Compound	Case	Functional	Remark	d_H-Si (new bond, final state) [angstrom]
otherwise adsorbate-free Si(001)-(2×1)	reaction SiHCl* → SiCl* + H* (decomposition of an adsorbed fragment; the group's H moves to a surface Si atom that is two bonds from its site) bridging the two atoms of one dimer (Si and Si), cell cross-section 2.36 nm² parallel to the surface	r2SCAN+rVV10	the path was followed in a higher electronic state	1.49